Calculated properties

We ran PBEsol on a (110)-oriented Nb₂Ti₂CN₃ surface (P4mm, #99) (6.5 Å film) and found that its surface formation energy is 1.5 J m⁻².
We ran HSEsol on a (110)-oriented InAgLa₄ surface (P4/mmm, #123) (5.5 Å film) (remark: doubtful: it includes the strain energy of another functional's geometry) and found that its surface formation energy is 0.7 J m⁻².
When a (100)-oriented Co₂Sc₂Si surface (Immm, #71) (5.6 Å film) is calculated with r2SCAN, the surface formation energy is 1.9 J m⁻².
When a (010)-oriented AlInPSb surface (Cc, #9) (8.5 Å film) is calculated with PBEsol, the surface formation energy is 0.6 J m⁻².
We ran HISS on a (010)-oriented In₃B₂PAs₄ surface (Imm2, #44) (7.6 Å film) (remark: doubtful: it includes the strain energy of another functional's geometry) and found that its surface formation energy is 0.6 J m⁻².
We ran r2SCAN on a (111)-oriented Ir₃U surface (Pm3̄m, #221) (6.9 Å film) and found that its surface formation energy is 2.3 J m⁻².
We ran PET-OMat-S (machine-learned potential) on the (311) surface of RhCo3 (Pm-3m) (6.5 Å film) and found that its surface formation energy is 2.3 J m⁻².
When a (010)-oriented Ga₅NiPdSr surface (Imm2, #44) (17.8 Å film) is calculated with HSE12s (remark: doubtful: it includes the strain energy of another functional's geometry), the surface formation energy is 1.1 J m⁻².
When the (001) surface of CaSe2O5 (C2/c) (5.4 Å film) is calculated with PBEsol, the surface formation energy is 0.2 J m⁻².
When a (101)-oriented Ti₅Te₄ surface (I4/m, #87) (10.3 Å film) is calculated with r2SCAN, the surface formation energy is 1.2 J m⁻².
When a (100)-oriented CrMo₈W₂ surface (C2/m, #12) (15.3 Å film) is calculated with r2SCAN+rVV10, the surface formation energy is 4.1 J m⁻².
We ran PET-OMat-S (machine-learned potential) on a (100)-oriented CuHfSiAs surface (P4/nmm, #129) (3.6 Å film) and found that its surface formation energy is 1.3 J m⁻².
We ran r2SCAN+rVV10 on the (001) surface of MgTi4N5 (Immm) (14.9 Å film) and found that its surface formation energy is 3.5 J m⁻².
We ran HSE06 on a (112̄0)-oriented AgRbF₂ surface (R3̄m, #166) (12.3 Å film) (remark: doubtful: it includes the strain energy of another functional's geometry) and found that its surface formation energy is 0.2 J m⁻².
We ran r2SCAN on a (100)-oriented RaLi₂GeSe₄ surface (I4̄2m, #121) (7.0 Å film) and found that its surface formation energy is 0.4 J m⁻².
When a (100)-oriented Ti₂HfN surface (Cmmm, #65) (11.4 Å film) is calculated with PBEsol, the surface formation energy is 2.1 J m⁻².